At the DFT-PBE level, hcp Li shows a mass density of 0.569 g cm⁻³. When it is measured, the density is 0.544 g/cm³ (hcp, 78 K, X-ray diffraction).
According to SevenNet-0 (machine-learned potential), the (100) facet of ordered Hf₀.₅Ti₀.₅O₂ (No. 31) (5.8 Å film) has an E_surf of 0.36 J/m².
According to DFT (LDA), the (001) facet of rock-salt NaF (6.8 Å film) has an average nearest-neighbor distance ⟨dNN⟩ of 2.245 Å, a slab thickness d between the centres of the outermost atoms of 4.510 Å and a min. internuclear distance of 2.241 Å.
According to PET-MAD-S 1.6 (machine-learned potential), HfZr₄Nb₂N₇ (No. 12) has an enthalpy of formation of -1.73 eV/atom.
At the DFT (r2SCAN) level, a neutral Al vacancy in hcp Al (P63/mmc) (48-atom cell, from the pure elements) (remark: doubtful: it includes the strain energy of another functional's geometry) shows a formation energy E_f of 0.61 eV. As measured, Al (Fm-3m) has a vacancy formation energy of 65 kJ/mol.
According to RPBE, the (010) surface of orthorhombic PtSi (Pnma) (7.3 Å film) has an average DOS within approximately ±0.2 eV of the Fermi level of 0.398 states/eV per atom.
According to DFT-PBEsol, Ge incorporated on the As sublattice (next to 4 Al) in GaAl₂PAs₂ (No. 156) (1 in 8) has an a-axis lattice constant of 3.949 Å, a unit-cell parameter c of 9.798 Å, a mean dopant-site bond length (CN = 4) of 2.450 Å and a lattice volume change on a per-atom basis of 0.316 %.
According to AM05, the (100) facet of AgAuPdSn (No. 31) (9.4 Å film) has an E_vac − EF of 4.61 eV.